Simulation summary

tetragonal CsZn4Bi3 in P4/mmm was studied in r2SCAN meta-GGA, where its V/N equals 29.9 Å³ per atom.
BiSb3Te4I4 in P3m1 was studied in HSE06+D3(BJ), where its computed VBM–CBM gap equals 1.17 eV.
trigonal Zr2Sn3S4Se6 in P3m1 was studied in BEEF-vdW, where its V/N equals 27.5 Å³ per atom.
orthorhombic Ca2PdGe in Amm2 was studied in PET-MAD-S 1.6 (machine-learned potential), where its lowest zone-centre optic mode frequency (negative when imaginary) equals 90.61 cm^-1.